Calculated properties

Crystal & Space group & Case & Theory & Average κL at 300 K (MLIP, BTE) [W/mK] & Highest principal lattice thermal conductivity at 300 K from the Peierls–Boltzmann equation with a machine-learned force field [W/mK] & Lowest directional lattice thermal conductivity at 300 K from the Boltzmann transport equation with a machine-learning interatomic potential [W/mK] & max/min LTC anisotropy at 300 K (MLIP-BTE) & Isotopically pure mean κL at 300 K (MLIP, BTE) [W/mK] & Average phonon linewidth as a percentage of frequency at 300 K from a BTE calculation with a machine learning potential (MLP) [%] \\
\hline
In2GeTe & I-42d & temperature: 300 & Boltzmann equation in PET-MAD, on a structure that the potential relaxed and DFT didn't & 4.76 & 4.93 & 4.42 & 1.12 & 4.81 & 1.10 \\
GaCo4CuSe8 & F-43m & temperature: 300 & Boltzmann equation in PET-MAD, on a structure that the potential relaxed and DFT didn't & 11.60 & 11.60 & 11.60 & 1.00 & 11.91 & 0.56 \\
Zn2TeO5 & C2/c & temperature: 300 & Boltzmann equation in PET-MAD, on a structure that the potential relaxed and DFT didn't & 2.97 & 3.87 & 2.37 & 1.63 & 2.99 & 3.29 \\
MgZnTeSe & R3m & temperature: 300 & Boltzmann equation in PET-MAD, on a structure that the potential relaxed and DFT didn't & 8.00 & 8.12 & 7.94 & 1.02 & 8.40 & 1.28 \\